Within PBEsol+D3(BJ), the (110) surface of CdZnTe2 [Pmc21] (3.8 Å film) (remark: doubtful: it includes the strain energy of another functional's geometry) is found to have a surface energy γ of 0.42 J m⁻².
Within DFT-r2SCAN, a neutral Ge-on-Pt antisite (GePt) (5-fold site) in tetragonal CuPt3Ba2Ge4 [P-4m2] (simulation box of 30 atoms) is found to have an average outward displacement of the defect's nearest neighbors of 0.104 Å and a greatest distance moved by any host atom of 0.252 Å.